transition-state theory on r2SCAN+rVV10 run on one Br atom on free-standing graphene with a six-atom hole (one ring) whose 6 rim atoms are replaced by N (remark: not checked against measurements; rough, by a factor of ten or more; no tunnelling) finished: log10 of the hopping rate in 1/s over the barrier through the sheet, from the landing position at 25 °C = 2.6, log10 of the hopping rate in 1/s over the barrier through the sheet, from the landing position at 400 °C = 7.8
transition-state theory on rev-vdW-DF2 on r2SCAN+rVV10 geometries run on single H atom on free-standing 1H-WS₂ (monolayer), two S vacancies, one per face, at the shortest possible distance (remark: not checked against measurements; only between two bound sites, not for getting free; leaving the opening costs more; rough, by a factor of ten or more; no tunnelling) finished: log10 of the hopping rate in 1/s over the barrier through the sheet, from the landing position at 25 °C = 2.6, log10 of the hopping rate in 1/s over the barrier through the sheet, from the landing position at 400 °C = 8.5